isolated slab with 8 metal-atom layers built from bulk P21/c ZrO<sub>2</sub> in the (-101) orientation, NH substituted for O on both faces, 3 per face per 35 Å² cell / r2SCAN+rVV10 (remark: not checked against measurements) / cation interlayer distance d_1,2, counted from the surface and averaged over the two sides of the slab 1.579 Å / cation interlayer distance d_2,3, counted from the surface and averaged over the two sides of the slab 2.023 Å / cation interlayer distance d_3,4, counted from the surface and averaged over the two sides of the slab 2.011 Å / cation interlayer distance d_4,5, counted from the surface and averaged over the two sides of the slab 1.997 Å
isolated slab with 6 metal-atom layers built from bulk P21/c HfO<sub>2</sub> in the (100) orientation, 1 NH<sub>3</sub>(ads) per side per cell, cell area 27 Å² / r2SCAN+rVV10 (remark: not checked against measurements) / cation interlayer distance d_1,2, counted from the surface and averaged over the two sides of the slab 2.204 Å / cation interlayer distance d_2,3, counted from the surface and averaged over the two sides of the slab 2.783 Å / cation interlayer distance d_3,4, counted from the surface and averaged over the two sides of the slab 2.230 Å
isolated slab with 10 metal-atom layers built from bulk P21/c Hf<sub>0.5</sub>Zr<sub>0.5</sub>O<sub>2</sub> in the (111) orientation, Hf/Zr/Hf/Zr plane sequence, bare faces / r2SCAN+rVV10 (remark: not checked against measurements) / cation interlayer distance d_1,2, counted from the higher-vacuum-level face 2.819 Å / cation interlayer distance d_2,3, counted from the higher-vacuum-level face 2.830 Å / cation interlayer distance d_3,4, counted from the higher-vacuum-level face 2.827 Å / cation interlayer distance d_4,5, counted from the higher-vacuum-level face 2.825 Å / cation interlayer distance d_5,6, counted from the higher-vacuum-level face 2.825 Å / cation interlayer distance d_6,7, counted from the higher-vacuum-level face 2.826 Å